excess La atom in non-crystalline HfSiO4, charge +3, mean over cells | r2SCAN (remark: a learned potential made the glass) | Bader charge of La (at the transition state of migration): 2.21 e | net spin moment (at the transition state of migration): 0.0 μB | distance from La to its nearest atom (at the transition state of migration): 2.27 Å | strain energy of the glass (at the transition state of migration): 4.37 eV